First-principles data

When an O atom (neighbours Ga at 1.86 Å (which has 4 O), Ga at 1.89 Å (4 O), Ga at 1.93 Å (5 O); 2.45 Å from the defect) at interstitial H (charge -1; as H on metal; nearest metals Ga at 1.7 Å, Ga at 1.8 Å, Ga at 2.8 Å, Ga at 3.0 Å and Ga at 3.6 Å) in amorphous gallium-zinc oxide (5:1 Ga:Zn) is calculated with HSE06 ΔSCF on r2SCAN geometries (remark: not checked against measurements; a learned potential made the glass; usually not the lowest form at this charge; includes a lasting rearrangement of the glass; without the cell's charged background, about 0.2 eV higher per unit of positive charge), the EB(O 1s) − ⟨EB(O 1s, defect-free film)⟩ is -0.37 eV.

When the Mo PKA in MoS2 (2H phase, one run with a 15.7 eV PKA bonded to 6 S atoms, 150-atom cell at 0 K, r2SCAN+rVV10 lattice constants, PKA launched ~3° off [0001] and 48° from the vector to a bonded neighbour, aimed 0.2 Å wide of the S atom 4.7 Å in front) is calculated with RPBE on r2SCAN geometries (remark: not checked against measurements; run without spin, though a magnetic state lies lower), the E_stored (relaxed defect configuration) is 7.22 eV.